Calculated properties

Crystal	Case	Theory	Strain energy [meV atom⁻¹]	Half-trace of the in-plane stress tensor (compression negative) [GPa]
LT-zirconium molybdate	(001) biaxial strain, ε = +0.8%	DFT (r2SCAN)	0.786	0.849